With r2SCAN+rVV10, we obtain for the TiN/AlN/TiN stack in short circuit ((0001)-oriented wurtzite film, Ti-terminated (111) electrodes) (8 cation layers, rock-salt TiN strained to match the film, abrupt interfaces, single domain, layers numbered along the polarization direction) (remark: not checked against measurements) a mean QTAIM charge of the cations in cation plane 1 of 2.39 e, a mean QTAIM charge of the cations in cation plane 2 of 2.40 e, a mean QTAIM charge of the cations in cation plane 3 of 2.40 e, a mean QTAIM charge of the cations in cation plane 4 of 2.40 e, a mean QTAIM charge of the cations in cation plane 5 of 2.40 e and a mean QTAIM charge of the cations in cation plane 6 of 2.40 e.
With r2SCAN+rVV10//rev-vdW-DF2, we obtain for the decomposition of surface-bound CO2 to surface-bound CO and oxygen adatom on Ru(10-15) (remark: the same calculation in rev-vdW-DF2 missed its lab check) an ETS − EIS, with the adsorbed reactant as initial state of 0.62 eV and a transition-state energy relative to the gas-phase reactant of -0.86 eV.
Calculations on a freestanding (-201)-oriented film of θ-phase Al2O3 (C2/m, 10 cation layers thick) (indices in the a, b, c = 11.8, 2.9, 5.6 Å setting, adsorbate-free) with one-shot HSE06 on r2SCAN+rVV10 orbitals and geometries (remark: not checked against measurements; the k-mesh can miss a band edge) yield an average ionization potential of the two surfaces of 8.82 eV, an electron affinity E_vac − EC (avg. of both sides) of 2.65 eV and a theoretical bandgap (counting any surface states) of 6.17 eV.
With DFT (r2SCAN), we obtain for an In atom (bonded to 6 O; 3.62 Å from the defect) at interstitial H (charge -1; as H on metal; nearest metals Zn at 1.7 Å, Ga at 1.7 Å, Zn at 2.9 Å, Zn at 3.0 Å and In at 3.3 Å) in amorphous phase of In-Ga-Zn-O with 1:1:2 cation stoichiometry (remark: not checked against measurements; a learned potential made the glass; usually not the lowest form at this charge; includes a lasting rearrangement of the glass; without the cell's charged background, about 0.2 eV higher per unit of positive charge; with the core hole its sign may differ) an initial-state In 1s core-level binding energy shift relative to the In average in the defect-free film of -0.14 eV and an initial-state ΔBE(In 1s) vs. the same atom without the defect of -0.20 eV.
With DFT (r2SCAN), we obtain for an O atom (bonded to 1 Ga and 3 Zn; 3.68 Å from the defect) at interstitial H (charge -1; as a hydroxyl; nearest metals Zn at 2.4 Å, Zn at 2.4 Å, Zn at 2.4 Å, Ga at 2.9 Å and Zn at 2.9 Å) in a-GaZnO (Ga:Zn = 1:5) (remark: such values missed their lab check; a learned potential made the glass; metals trap two of the electrons, and in HSE06 such forms are almost never as stable as charge +1) a ¹⁷O quadrupole coupling C_Q (eQV_zz/h) of 3.36 MHz and a quadrupole asymmetry parameter η of 0.76.
With PBEsol on HSE06 geometries, we obtain for a complex of a P atom occupying a Si lattice site and a B atom occupying a Si lattice site in α-quartz O2Si (space group P3221) (charge -1, spin 1/2, about C1 symmetry, nucleus: P with 4 O at 1.60 to 1.75 Å, part of the defect and with the most spin) (remark: this charge is never the stable one; the isotropic part lacks core polarization; in a test radical the isotropic part was over 25% off the all-electron value) an A_iso(³¹P) of 2946 MHz and a dipolar ³¹P hyperfine coupling T (A∥ = A_iso + 2T) of 113 MHz.
Calculations on gaseous SnMe(CF3) (name: methyl(trifluoromethyl)tin) with ωB97M-V without VV10//ωB97X-D3(BJ) (remark: not checked against measurements) yield a mean static electronic polarizability ⟨α⟩ of 10.8 Å^3.
Calculations on a single Ru adatom on Mo(110) with Zr in a quarter of its top layer with transition-state theory on r2SCAN+rVV10 (remark: not checked against measurements; the added element's arrangement is assumed) yield a hop frequency per pathway in the easiest direction at 25 °C of 5e-14 s⁻¹, a hop frequency per pathway in the easiest direction at 100 °C of 7.2e-09 s⁻¹, a hop frequency per pathway in the easiest direction at 250 °C of 0.0055 s⁻¹ and a hop frequency per pathway in the easiest direction at 400 °C of 10 s⁻¹.